DFT results

* trigonal Zr(HPO3)2 (zirconium phosphite) [P-3m1, No. 164]: r2SCAN meta-GGA magnetic moment 0.00 μB/atom
* monoclinic Br6In3Li [P21/c, No. 14]: r2SCAN+rVV10 density 4.74 g/cm³, signed distance to the hull of all other phases (positive above) 24 meV/atom, cohesive energy of the solid 2.87 eV atom⁻¹
* rhombohedral CoNi2O6Te [R3, No. 146]: r2SCAN+U density 6.28 g/cm³, signed distance to the hull of all other phases (positive above) -7 meV/atom
* rhombohedral HfLi2O6W [R3, No. 146]: r2SCAN meta-GGA ε_inf 4.73, frequency of the lowest-lying optic mode at the zone centre 145 cm-1, frequency of the highest optical mode at the Γ point (LO–TO splitting included) 907 cm-1, average frequency of the IR-active modes 185 cm-1
* trigonal AsHgO3 [P-31m, No. 162]: HSE06 hybrid DFT theoretical band gap Eg 2.53 eV
* LiPb2InSe4 [C2/m]: r2SCAN+rVV10 (remark: without LO-TO splitting) highest optical phonon frequency at Γ 208 cm-1
* monoclinic CuGe2Sc2 [C2/m, No. 12]: r2SCAN meta-GGA mean atomic volume 17.4 Å3/atom
* hexagonal CrS (chromium monosulfide) [P63/mmc, No. 194]: r2SCAN meta-GGA maximum local magnetic moment 3.35 μ_B, magnetisation μ0M 0.00 T, unsigned degree of spin polarisation at EF 0.0 %, E(lowest non-FM order) − E(FM) -85 meV per magnetic atom [lab value: CrS (C2/c): ordered moment = 3.4 μB (for Cr, 77 K)]
* tetragonal Y2O2Te (yttrium oxytelluride) [I4/mmm, No. 139]: r2SCAN meta-GGA mean atomic volume 19.2 Å3/atom
* tetragonal As8O4 [I-42m, No. 121]: r2SCAN meta-GGA magnetic moment 0.00 μB/atom
* orthorhombic CsSrBr3 (cesium strontium bromide) [Pnma, No. 62]: r2SCAN+rVV10 theoretical Eg^dir 5.28 eV
* Cs2KScF6 [Fm-3m]: r2SCAN meta-GGA magnetic moment 0.00 μB/atom
* CoPtCu2Au7O2 [P3m1], wavelength: 633, thickness: 10: r2SCAN+rVV10 chroma √(a*² + b*²) 12, flat-surface absorptance averaged over the solar spectrum 30 %, daylight transmittance at a film thickness of 10 nm 44 %, hyperbolic bandwidth 0.20 eV, difference in %R between polarizations (λ = 633 nm) 9 points
* orthorhombic BLuN [Cmcm, No. 63], wavelength: 633, thickness: 10: GGA-PBE lowest plasma energy ħω_p over all polarisations 3.21 eV, energy width ΔE of the transparent range above the lowest plasmon resonance 0.00 eV, reflectivity at 633 nm 15 %, plasmonic FOM (−Re ε/Im ε) at 633 nm 0.00, CIE L* 53, a* (redness/greenness) -6
* monoclinic Ba3Cu8LaP15 [C2/c, No. 15]: r2SCAN meta-GGA density 5.20 g/cm³, signed distance to the hull of all other phases (positive above) -7 meV/atom, cohesive energy of the solid 4.03 eV atom⁻¹
* tetragonal K2SbTe3 [P4/nmm, No. 129]: r2SCAN+rVV10 mean atomic volume 37.1 Å3/atom